DFT results

Compound; Theory; Remark; Result
film of Pt₂Te₃ (0001) [R3̄m] on Ra (110) [Im3̄m]; r²SCAN+rVV10; -; "work of separation 1.10 J/m2; minimum interfacial distance 3.35 Å; V_CPD 2.32 eV"
film of PbZrO₃ (001) [Pbam] on PdSe₂ (001) [Pbca]; r²SCAN+rVV10; -; "work of separation 0.584 J/m2; minimum interfacial distance 2.74 Å; interface dipole 0.0460 eV"
Cmce P(010) on P42/mnm SnO2(110), fit 3; r²SCAN+rVV10; -; "work of separation 0.474 J/m2; minimum interfacial distance 1.56 Å; interface dipole -0.943 eV"
R-3m Ba2NF(0001) on P63/mmc WSe2(0001), fit 2; r²SCAN+rVV10; -; "work of separation 0.356 J/m2; minimum interfacial distance 2.79 Å; interface dipole -0.828 eV"
film of Sn (101) [I4₁/amd] on Hf₃Te₂ (001) [I4/mmm]; r²SCAN+rVV10; -; "work of separation 0.438 J/m2; minimum interfacial distance 3.32 Å; V_CPD 0.0185 eV"
Fm-3m TaC(100) on Fm-3m Ir(100); r²SCAN+rVV10; -; "work of separation 3.76 J/m2; minimum interfacial distance 2.24 Å; V_CPD -2.04 eV"
film of W (110) [Im3̄m] on La₂O₃ (110) [Ia3̄]; r²SCAN+rVV10; this method failed a lab check: work of separation; work of separation 1.47 J/m2
P63/mmc Zr2InN(0001) on I41/a BaAu2O4(110); r²SCAN+rVV10; this method failed a lab check: work of separation; work of separation 2.37 J/m2
film of SrSn (010) [Cmcm] on Al (111) [Fm3̄m]; r²SCAN+rVV10; -; "work of separation 0.985 J/m2; minimum interfacial distance 2.99 Å; V_CPD -2.09 eV"
film of Na (110) [Im3̄m] on CoGe₂ (110) [Cmce]; r²SCAN+rVV10; -; "work of separation 1.35 J/m2; minimum interfacial distance 2.75 Å; V_CPD -1.76 eV"
Ibam SiS2(010) on P42/nmc HfO2(001); r²SCAN+rVV10; -; "work of separation 0.195 J/m2; minimum interfacial distance 3.14 Å; interface dipole -0.181 eV"
P63/mmc NiSb(10-10) on Pm-3m LaAlO3(110), fit 2; r²SCAN+rVV10; this method failed a lab check: work of separation; work of separation 0.519 J/m2
film of Ta (110) [Im3̄m] on Bi₂Se₃ (0001) [R3̄m]; r²SCAN+rVV10; this method failed a lab check: work of separation; work of separation 2.82 J/m2
film of Ac (100) [Fm3̄m] on InGaN₂ (100) [Pmc2₁] [wurtzite (11-20)]; r²SCAN+rVV10; this method failed a lab check: work of separation; work of separation 3.01 J/m2
film of TlInSe₂ (211) [I4/mcm] on LiRhO₂ (101̄4) [R3̄m]; r²SCAN+rVV10; -; "work of separation 1.04 J/m2; minimum interfacial distance 2.14 Å; interface dipole 0.0391 eV"
P-3m1 ZrS2(0001) on P-3m1 La2O2S(0001), fit 2; r²SCAN+rVV10; -; "work of separation 0.371 J/m2; minimum interfacial distance 2.89 Å; interface dipole 0.509 eV"
film of TiAl₃ (001) [I4/mmm] on ScF₃ (100) [Pm3̄m]; r²SCAN+rVV10; this method failed a lab check: work of separation; work of separation 0.691 J/m2
film of SnF₄ (001) [I4/mmm] on PbZrO₃ (100) [Pbam], fit 2; r²SCAN+rVV10; -; "work of separation 0.494 J/m2; minimum interfacial distance 2.36 Å; interface dipole 2.22 eV"
film of In (001) [I4/mmm] on ErMg (110) [Pm3̄m], fit 3; r²SCAN+rVV10; -; "work of separation 1.98 J/m2; minimum interfacial distance 2.99 Å; V_CPD 0.258 eV"
P-3m1 SrMg2Sb2(0001) on R-3m CuAlO2(01-12); r²SCAN+rVV10; -; "work of separation 0.713 J/m2; minimum interfacial distance 2.04 Å; interface dipole 0.206 eV"
film of AgInSe₂ (110) [I4̄2d] on Mg₂Sn (110) [Fm3̄m]; r²SCAN+rVV10; -; "work of separation 0.926 J/m2; minimum interfacial distance 2.56 Å; interface dipole 0.905 eV"
P6/mmm CoSn(0001) on F-43m InSb(111)A; r²SCAN+rVV10; this method failed a lab check: work of separation; work of separation 2.39 J/m2
Rh (111)/CaMoO₄ (001) (scheelite type) stack; r²SCAN+rVV10; this method failed a lab check: a work of adhesion's change between two substrates; "work of separation 1.00 J/m2; effective work of adhesion min(W_sep, 2γ_metal) 0.997 J/m2; Young contact angle θY 129 deg"
P42/nmc ZrO2(100) on Fm-3m BaO(100), fit 2; r²SCAN+rVV10; -; "work of separation 1.25 J/m2; minimum interfacial distance 2.06 Å; interface dipole 2.44 eV"